We ran HSE06 hybrid DFT on interstitial H near the Ge(001)/Al₂O₃ interface (0.9 Å into the amorphous Al2O3 from interface 1, the upper (001) face of Ge against Al2O3, bonded to 1 O at charge +1, bonded to 1 O at charge -1, Fermi level at the VBM of Ge, against H2 molecules) (remark: one site in one model; not checked against measurements) and found that its E_form(q = +1) is -0.73 eV.
When cyclo[CCCCHCH] adsorbed on the (101̄5) face of Ru carrying an O precoverage of 8.9 per nm² (1.35 nm² cell) is calculated with optB88-vdW//rev-vdW-DF2 (remark: the same calculation in rev-vdW-DF2 missed its lab check on clean surfaces; the layer rearranges into a higher form than its reference, and a lower one may exist; the search may have missed a lower arrangement of the layer), the ΔEf [CH₄(g)/H₂(g) reference] is 6.96 eV and the ΔE_ads relative to the clean surface (positive = weaker adsorption) is 1.39 eV.
We ran r²SCAN+rVV10//rev-vdW-DF2 on CH₂CHCC/Ni₂Al₃(101̄1) (Al-terminated) (remark: the same calculation in rev-vdW-DF2 missed its lab check) and found that its ΔEf [CH₄(g)/H₂(g) reference] is 4.56 eV.
We ran r²SCAN+rVV10//rev-vdW-DF2 on cyclo[C(CH₃)CHCCHCH]* on D0₂₃-ZrAl₃(110), Al termination (remark: the same calculation in rev-vdW-DF2 missed its lab check) and found that its ΔEf [CH₄(g)/H₂(g) reference] is 6.73 eV.